Simulation summary

Task: estimate the DFT (r2SCAN) result for monoclinic InGaAlSb3 (Pm, monoclinic).
Answer: formation energy -0.23 eV per atom

Task: estimate the DFT (PBE) result for TaTiS2Se2 (C2/m) (remark: doubtful: it includes the strain energy of another functional's geometry).
Answer: formation energy -1.10 eV per atom

Task: estimate the DFT (PBE) result for monoclinic GeSiN2S (Cm, monoclinic) (remark: doubtful).
Answer: formation energy -0.50 eV per atom

Q: What does PET-OMat-S+D3(BJ) (machine-learned potential) give for rhombohedral In2PAs (R3m, rhombohedral)?
A: The formation energy is -0.17 eV per atom.

Task: estimate the DFT-LDA result for AgPbSn (Fmmm) (remark: doubtful: it includes the strain energy of another functional's geometry).
Answer: formation energy 0.00 eV per atom

Q: What does DFT (PBE) give for Na3LiH4 (Pm-3m)?
A: The formation energy is -0.21 eV per atom.

Q: What does SevenNet-l3i5+D3(BJ) (machine-learned potential) give for an atomically thin sheet of rhombohedral BiSbTe3 (R3m, rhombohedral) (1L nanosheet)?
A: The formation energy is -0.11 eV per atom.

Task: estimate the DFT (PBE) result for rhombohedral In8PN3As4 (R3m, rhombohedral) (remark: doubtful: it includes the strain energy of another functional's geometry).
Answer: formation energy 0.04 eV per atom

Q: What does WC give for In3Al2GaP2As4 (C2) (remark: doubtful: it includes the strain energy of another functional's geometry)?
A: The formation energy is -0.30 eV per atom.

Task: estimate the DFT (PBE) result for an atomically thin sheet of Ti2Sn2S4TeSe3.
Answer: formation energy -0.69 eV per atom

Task: estimate the SevenNet-l3i5 (machine-learned potential) result for LuInO3 (R-3).
Answer: formation energy -2.60 eV per atom

Q: What does DFT (PBEsol) give for pyrite iridium oxide?
A: The formation energy is -0.81 eV per atom.
As measured, IrO2 (P42/mnm) has a formation enthalpy of -241.5 kJ/mol (298 K).

Task: estimate the r2SCAN+rVV10 result for monoclinic Be2Br3Cl (Cm, monoclinic) (remark: doubtful: it includes the strain energy of another functional's geometry).
Answer: formation energy -1.42 eV per atom

Q: What does TPSS give for monoclinic SnPb5Ge6Si8 (Pm, monoclinic) (remark: doubtful: it includes the strain energy of another functional's geometry)?
A: The formation energy is 0.34 eV per atom.

Task: estimate the r2SCAN+D4 result for Bi4Se3S3 (P2/m).
Answer: formation energy -0.45 eV per atom

Q: What does SevenNet-0 (machine-learned potential) give for Ga4AlP2N3 (Cm)?
A: The formation energy is -0.29 eV per atom.